HSE03 run on CuPS (Pnma), (010) surface, 3.5 Å film (remark: doubtful: this k-mesh is coarse for a metal) finished: conduction band minimum below the vacuum level = 3.90 eV
r2SCAN meta-GGA run on YAlCO (R-3m), (11-20) surface, 5.2 Å film finished: conduction band minimum below the vacuum level = 2.78 eV
DFT (PBEsol) run on Rb2OsO4(101) slab (I-42m), t_film = 10.2 Å finished: conduction band minimum below the vacuum level = 3.19 eV
DFT (PBEsol) run on Ba4SbS2(110) slab (Cmcm), t_film = 8.9 Å finished: conduction band minimum below the vacuum level = 1.74 eV
DFT-LDA run on NaC (Immm), (010) surface, 10.8 Å film finished: conduction band minimum below the vacuum level = 2.12 eV
DFT (PBEsol) run on beta-SrCN2 (R-3m), (11-20) surface, 3.9 Å film finished: conduction band minimum below the vacuum level = 1.77 eV
DFT (PBEsol) run on FrZnBi, (11-20) thin film, ≈9 Å thick, Bi → Sb substitution at the outermost Bi sites finished: conduction band minimum below the vacuum level = 2.69 eV
BEEF-vdW run on ordered Hg0.4Zn0.6S(100) slab (Imm2), t_film = 7.8 Å finished: conduction band minimum below the vacuum level = 4.58 eV
HSE12 run on SrMg2F6(11-20) slab (P-31m), t_film = 10.5 Å finished: conduction band minimum below the vacuum level = 1.58 eV
DFT (PBEsol) run on Sb2SSeTe, neutral S vacancy (site 1 of 2) in a sheet, supercell of 20 atoms finished: conduction band minimum below the vacuum level = 4.36 eV
HSE06 hybrid DFT run on RbCl2 (I4/mmm), (100) surface, 4.5 Å film finished: conduction band minimum below the vacuum level = 3.05 eV
r2SCAN+D3(BJ) run on PdSnS4 (P2/m), 2D form, 2-layer finished: conduction band minimum below the vacuum level = 5.55 eV
r2SCAN meta-GGA run on MgCd4Se5 (Cm), (010) surface, 4.3 Å film finished: conduction band minimum below the vacuum level = 3.61 eV
BLYP run on potassium orthovanadate(100) slab (I-42m), t_film = 11.1 Å finished: conduction band minimum below the vacuum level = 0.78 eV
MGGAC run on PoHgSe2 (C2/m), 2D form, 3-layer finished: conduction band minimum below the vacuum level = 4.20 eV
EV93 run on arsenopyrite-type FeAsTe(100) slab, t_film = 11.2 Å finished: conduction band minimum below the vacuum level = 4.25 eV
BEEF-vdW run on LiSrAs(010) slab (Pnma), t_film = 11.2 Å finished: conduction band minimum below the vacuum level = 2.37 eV
rMS-RPBEl run on KNaZnSe2, (001) thin film, film thickness ~8 Å, plane indexed on the ordered lattice, S replacing the outermost Se atoms finished: conduction band minimum below the vacuum level = 1.86 eV
DFT (PBEsol) run on YAgS2, (001) thin film, film thickness ~12 Å, plane indexed on the ordered lattice, Te replacing the outermost S atoms finished: conduction band minimum below the vacuum level = 3.99 eV
vdW-DF-cx run on KNa2Sb (Fm-3m), (110) surface, 5.4 Å film finished: conduction band minimum below the vacuum level = 1.41 eV; vs lab value: KNa2Sb (cubic, Fm-3m): electron affinity = 1 eV (p-type photocathode)
HSE06 hybrid DFT run on K2PdS2 (Pbam), (100) surface, 10.2 Å film finished: conduction band minimum below the vacuum level = 3.13 eV
r2SCAN meta-GGA run on MgGeN2 (I-42d), (110) surface, 6.6 Å film finished: conduction band minimum below the vacuum level = 3.33 eV
TASK run on Bi2Se2Te(100) slab (Immm), t_film = 12.7 Å finished: conduction band minimum below the vacuum level = 3.80 eV
HSE06 hybrid DFT run on KTl2Br3 (Immm), (010) surface, 16.4 Å film finished: conduction band minimum below the vacuum level = 2.09 eV